Simulation summary

1. TlInBi2S4 in R-3m, 1 + 1 superlattice: GGA-PBEsol V/N 25.5 Å³ per atom
2. MgZnCd2Te4 in Cm: GGA-PBEsol V/N 32.3 Å³ per atom
3. orthorhombic Ga3AlTi2Lu in Fmm2, no. 42: r²SCAN V/N 17.3 Å³ per atom
4. monoclinic Si4Se5SO2 in C2, no. 5: GGA-PBEsol V/N 22.5 Å³ per atom
5. orthorhombic Cu3TaTi2 in Pmmm, no. 47: HSE12s (remark: doubtful: it relaxed to a cell whose proportions differ from the given one's by over 8%) V/N 14.6 Å³ per atom
6. tetragonal VTlCs2Se4 in I-42m, no. 121, P = 2 GPa: MACE-MPA-0 (machine-learned potential) V/N 33.0 Å³ per atom
7. tetragonal Ti2Ge in P4/nmm, no. 129: r²SCAN V/N 16.2 Å³ per atom
8. tetragonal AuCoBa2N in P4/mmm, no. 123, P = 4.5 GPa: HSE06 V/N 21.9 Å³ per atom